- Al4AsSb3 [Pmm2]: DFT-PBEsol calculated band gap Eg 0.8 eV